Calculated properties

According to r2SCAN, rhombohedral InSe2Ti [R3m] has a N_5s(EF) of In in states/(eV·In atom) of 0.086, a N_5p(EF) of In in states/(eV·In atom) of 0.55, a N_3d(EF) of Ti in states/(eV·Ti atom) of 1.36 and a N_4p(EF) of Se in states/(eV·Se atom) of 0.10.